Simulation summary

Calculations on an Au(Hg) center in Ba₂Hg [I4/mmm, no. 139] (1 in every 9 substituted) with DFT (r2SCAN) yield a density of states within about 0.4 eV of the Fermi energy of 0.907 states/eV per atom. Calculations on a (110) film of ScPtGaAl (about 12 Å thick (on the ordered crystal's own axes), with Lu for the outermost Sc) with hybrid DFT (HSE06) yield a density of states within about 0.2 eV of the Fermi energy of 0.370 states/eV per atom.